At the DFT-HSE06 level, trigonal As$_6$Ga$_5$In (space group P31m) (uniaxially strained by +3% along [11$\bar{2}$0], zero transverse strain) shows a mean nearest-neighbour distance of 2.491 Å, a smallest first-neighbour distance of arsenic of 2.462 Å and a distance from As to its farthest first-shell neighbor of 2.657 Å.
According to DFT-r2SCAN, tetragonal BCuHg$_2$S$_4$ (space group I$\bar{4}$) (uniaxially strained by +1.5% along [100], zero transverse strain) has a mean nearest-neighbour distance of 2.155 Å, a smallest first-neighbour distance of sulfur of 1.949 Å and a distance from S to its farthest first-shell neighbor of 1.951 Å.
According to DFT-r2SCAN, rhombohedral AlZn$_3$ (space group R$\bar{3}$m) (cell parameters taken from Au$_3$Al) has a mean nearest-neighbour distance of 2.737 Å and a mean distance between the zinc site and the 12 closest atoms of 2.910 Å.
At the DFT-r2SCAN level, rhombohedral BaBiBrCd (space group R$\bar{3}$m) (cell parameters taken from BaSrBiBr) shows a mean nearest-neighbour distance of 3.203 Å and a mean distance between the cadmium site and the 4 closest atoms of 3.196 Å.
At the DFT-r2SCAN level, FeSi-type AlPd (applied [110]–[001] shear of +0.75%) shows a mean nearest-neighbour distance of 2.555 Å, a smallest first-neighbour distance of palladium of 2.549 Å and a distance from Pd to its farthest first-shell neighbor of 3.007 Å.
According to DFT-r2SCAN, trigonal C$_5$Si$_4$Zr (space group P3m1) (cell parameters taken from TiSi$_4$C$_5$) has a mean nearest-neighbour distance of 1.880 Å and a mean distance between the zirconium site and the 4 closest atoms of 2.091 Å.
According to DFT-r2SCAN, tetragonal CuGaMg$_2$Sr (space group I4mm) (cell parameters taken from SrMg$_2$AuGa) has a mean nearest-neighbour distance of 2.779 Å and a mean distance between the copper site and the 5 closest atoms of 2.723 Å.
At the DFT-PBEsol level, InHgBi2As2 (space group Pm) (on the lattice of CdHgBi2As2) shows a mean nearest-neighbour distance of 2.847 Å and a mean distance between the indium site and the 6 closest atoms of 3.012 Å.
At the DFT-r2SCAN level, orthorhombic AsN$_3$Nb$_2$Ta$_2$ (space group Pmm2) ((001) in-plane biaxial strain of +1.6%, no out-of-plane cell relaxation) shows a mean nearest-neighbour distance of 2.325 Å, a smallest first-neighbour distance of nitrogen of 2.288 Å and a distance from N to its farthest first-shell neighbor of 2.331 Å.
At the DFT-r2SCAN level, MgZn2SeTe2 (space group P3m1) (on the lattice of CdZn2SeTe2) shows a mean nearest-neighbour distance of 2.592 Å and a mean distance between the magnesium site and the 4 closest atoms of 2.751 Å.
At the DFT-r2SCAN level, tetragonal Al$_2$CuGaLa (space group I4mm) ((001) in-plane biaxial strain of +3%, no out-of-plane cell relaxation) shows a mean nearest-neighbour distance of 2.636 Å, a smallest first-neighbour distance of aluminum of 2.496 Å and a distance from Al to its farthest first-shell neighbor of 3.088 Å.
According to DFT-r2SCAN, orthorhombic HfO$_4$Pb (space group Cmmm) (cell parameters taken from HfSnO$_4$) has a mean nearest-neighbour distance of 2.046 Å and a mean distance between the lead site and the 6 closest atoms of 2.112 Å.
According to r²SCAN+D3(BJ), In5N4 (space group R-3m) (on the lattice of Sc5N4) has a mean nearest-neighbour distance of 2.272 Å and an average distance from the In site to its first coordination shell of 2.273 Å.
At the DFT-r2SCAN level, RbLiGeF6 (space group P312) (+3.6% shear strain between [0001] and [1-100]) shows a mean nearest-neighbour distance of 1.933 Å, a smallest first-neighbour distance of lithium of 2.026 Å and a distance from Li to its farthest first-shell neighbor of 2.035 Å.
At the DFT-r2SCAN level, hexagonal Rh$_2$Zr (space group P6$_3$/mmc) (cell parameters taken from NbRh$_2$) shows a mean nearest-neighbour distance of 2.596 Å and a mean distance between the zirconium site and the 11 closest atoms of 2.755 Å.
At the r²SCAN+D3(BJ) level, rhombohedral S$_2$Ta (space group R$\bar{3}$m) (uniaxially strained by -2.4% along [1$\bar{1}$00], zero transverse strain) shows a mean nearest-neighbour distance of 2.450 Å, a smallest first-neighbour distance of sulfur of 2.450 Å and a distance from S to its farthest first-shell neighbor of 2.459 Å.